Computed values

Crystal & Case & Functional & Remark & Polarization switching barrier [meV per formula unit] & Relative energy of the reversed state (initial state = 0, dopants not redistributed) [meV per formula unit] & c-axis spontaneous polarization, half the polarization change on switching [μC cm⁻²] & out-of-plane spontaneous polarisation [μC cm⁻²] \\
\hline
polar o-Hf$_{0.5}$Zr$_{0.5}$O$_2$ with 3.12% of the cations replaced by Ba and 1.56% of the O sites left vacant as compensation & (111) thin film, in-plane biaxial strain 0%, one Zr$_{16}$Hf$_{15}$BaO$_{63}$ quasirandom supercell, homogeneous ferroelectric switching along the Pbcm path in which O²⁻ penetrates the cation planes & r2SCAN+rVV10 & not checked against measurements & 143.5 & 0.7 & 63.9 & 37.2 \\